DFT results

Formula, System, Theory, Remark, Energy of the molecule beside the bond before it reacts (relative to the free gas and the empty glass) [eV]
hydrogenated amorphous silicon carbide (SiC:H) with 42% H (modelled as Si40C44H60), "reaction Si-C + HBr → Si-Br + H-C of one molecule with one Si-C bond, at one 1.88 Å bond picked as typical, with the attacked Si bonded to 3 C and 1 Si, and the leaving C to 2 H and 2 Si at angles of 101°, 113° and 116° to the bond", r²SCAN+rVV10, not checked against measurements; the glass is a bond-switching model, 1.65